Computed values

Calculations on Fe3CoRh2 (Cmmm) with r²SCAN yield a volume of 12.8 A^3/atom. Calculations on Ca2 N3 Nb1 (Cmc2_1) with r²SCAN yield a volume of 16.1 A^3/atom. With r2SCAN+rVV10, we obtain for Br3 F1 Rb4 (P2/c) a volume of 35.3 A^3/atom. Calculations on In6 Pd1 Sr2 (P-3m1) with r²SCAN yield a volume of 26.3 A^3/atom. With r2SCAN+rVV10, we obtain for As3 La1 Mg3 (R-3) a volume of 25.6 A^3/atom. With r2SCAN+rVV10, we obtain for C7H8BrNO (P-1) a volume of 10.2 A^3/atom. With r2SCAN+rVV10, we obtain for Br8 Np1 Pb2 Tl1 (P2/m) a volume of 36.9 A^3/atom. With r²SCAN, we obtain for Au9 Pd4 Sc11 (Cmmm) a volume of 18.8 A^3/atom. With r2SCAN+rVV10, we obtain for O1 Po1 Th1 (P4/nmm) a volume of 24.9 A^3/atom. With r²SCAN, we obtain for Mo5 V3 (P4/mmm) a volume of 14.6 A^3/atom. Calculations on I8 Mg3 Rb2 (C2/m) with r2SCAN+rVV10 yield a volume of 41.1 A^3/atom. Calculations on Cd2TeSe (R3m) with r2SCAN+rVV10 yield a volume of 31.4 A^3/atom. With r²SCAN, we obtain for Rh5Al (Cmmm) a volume of 13.7 A^3/atom. Calculations on F1 In1 O3 Se1 (P-1) with r²SCAN yield a volume of 14.3 A^3/atom. With r²SCAN, we obtain for Br1 Eu2 O2 (C2/m) a volume of 20.8 A^3/atom. With r²SCAN, we obtain for MgCu2As2 (I4/mmm) a volume of 16.9 A^3/atom.